Computed values

GaMg$_2$ [No. 189]
functional: DFT-PBEsol
energy of formation: -0.15 eV/atom
experiment: GaMg2 (P-62c): formation enthalpy = -35.1 kJ/mol (referred to solid Mg and solid Ga)

Ag$_5$Pt$_3$ [No. 65]
functional: DFT-PBEsol
energy of formation: 0.04 eV/atom

Bi$_5$Hf$_3$In [No. 191]
functional: DFT-HSE06
remark: doubtful: it includes the strain energy of another functional's geometry
energy of formation: -0.07 eV/atom

TiW2AlC2 [P63/mmc]
functional: SevenNet-l3i5 (machine-learned potential)
energy of formation: -0.35 eV/atom

La5As4P [I4/mmm]
functional: SCAN+rVV10
energy of formation: -1.77 eV/atom

Ge$_2$S$_3$Se [No. 8]
functional: MACE-MPA-0+D3(BJ) (machine-learned potential)
energy of formation: -0.35 eV/atom

SnInAs [No. 107]
functional: RPA@r2SCAN
remark: doubtful: it includes the strain energy of another functional's geometry
energy of formation: 0.08 eV/atom

Al$_2$Ga$_4$NSb$_5$ [No. 6]
functional: MACE-MPA-0 (machine-learned potential)
energy of formation: -0.05 eV/atom

In$_4$Cu$_6$AgAu [No. 156]
functional: DFT-HSE06
remark: doubtful: it includes the strain energy of another functional's geometry
energy of formation: -0.02 eV/atom

CoWSi [No. 216]
functional: DFT (LDA)
energy of formation: -0.19 eV/atom

Hf5Mo2 [I4/mmm]
functional: DFT-HSE06
energy of formation: 0.06 eV/atom

IrRu3 [C2/m]
functional: SevenNet-0 (machine-learned potential)
energy of formation: -0.03 eV/atom

Pt$_2$NbIn [No. 123]
functional: RPA@r2SCAN
energy of formation: -0.57 eV/atom

AlIn$_6$PSb$_6$ [No. 44]
functional: DFT-PBEsol
energy of formation: -0.08 eV/atom

BeZn3SeTe3 [Amm2]
functional: DFT-PBEsol
energy of formation: -0.44 eV/atom

C$_5$H$_{12}$Se$_4$ [No. 82]
functional: r2SCAN+rVV10
energy of formation: -0.03 eV/atom

AgRaSF [No. 129]
functional: DFT-HSE06
energy of formation: -2.10 eV/atom

Al$_5$InB$_2$N$_8$ [No. 156]
functional: WC
remark: doubtful: it includes the strain energy of another functional's geometry
energy of formation: -1.14 eV/atom

Ag$_7$PrO$_{12}$ [No. 204]
functional: SevenNet-l3i5 (machine-learned potential)
energy of formation: -0.35 eV/atom

AgPt$_6$Zr [No. 65], Cmmm order
functional: DFT-PBEsol
energy of formation: -0.51 eV/atom

Al$_2$Ga$_2$B$_3$Sb$_7$ [No. 160]
functional: DFT-PBEsol
energy of formation: 0.26 eV/atom

Pt$_2$TaS$_3$Se$_3$ [No. 8]
functional: mBEEF
remark: doubtful: it includes the strain energy of another functional's geometry
energy of formation: -0.47 eV/atom

Co$_2$Cr [No. 63]
functional: optB86b-vdW
remark: doubtful: it includes the strain energy of another functional's geometry
energy of formation: -0.01 eV/atom

Zn$_4$SSe$_3$ [No. 25]
functional: PET-OMat-S+D3(BJ) (machine-learned potential)
energy of formation: -0.71 eV/atom

fluorite TiO$_2$ [No. 225]
functional: DFT-HSE06
energy of formation: -2.94 eV/atom
experiment: TiO2 (phase not stated): formation enthalpy = -944.7 kJ/mol, or -3.264 eV/atom (298 K)

ReTa$_4$ [No. 87]
functional: WC
remark: doubtful: it includes the strain energy of another functional's geometry
energy of formation: -0.20 eV/atom

CaZrNb2O8 [I-4m2]
functional: SCAN+rVV10
remark: doubtful: it includes the strain energy of another functional's geometry
energy of formation: -3.23 eV/atom

SnPbGePAs [No. 1]
functional: DFT (LDA)
energy of formation: 0.07 eV/atom

Ta5V3N8 [Amm2]
functional: DFT-HSE06
energy of formation: -1.20 eV/atom

Hf$_3$Si$_2$ [No. 127]
functional: DFT-HSE06
energy of formation: -0.86 eV/atom

La3CuO6 [P2/m]
functional: SevenNet-0+D3(BJ) (machine-learned potential)
energy of formation: -2.83 eV/atom

In$_2$NiIr$_2$Nb$_3$Mg [No. 38]
functional: rVV10
remark: doubtful: it includes the strain energy of another functional's geometry
energy of formation: -0.21 eV/atom